Computed values

| Crystal | Space group | Case | Theory | Remark | Substitution energy E_sub [eV] |
|---|---|---|---|---|---|
| YAgGe | P31m | point defect Si_Ge (next to 3 Ag and 6 Y), site fraction 1/9 | DFT-PBE | doubtful: it includes the strain energy of another functional's geometry | 0.15 |